Task: estimate the r²SCAN result for Zn$_{4}$Ca$_{2}$SrBaSi$_{4}$ in C2/m.
Answer: average nearest-neighbor distance at the 3-coordinate Si site 2.458 Å

Q: What does r²SCAN give for Ba$_{2}$SbSiAs in P2$_{1}$/m?
A: The average nearest-neighbor distance at the 3-coordinate Si site is 2.606 Å.

Q: What does r²SCAN give for Pb$_{2}$Zn$_{2}$Ba$_{3}$Si$_{2}$ in Cm?
A: The average nearest-neighbor distance at the 3-coordinate Si site is 2.613 Å.

Task: estimate the r²SCAN+rVV10 result for PdSiS$_{2}$Te in C2/m.
Answer: average nearest-neighbor distance at the 3-coordinate Si site 2.155 Å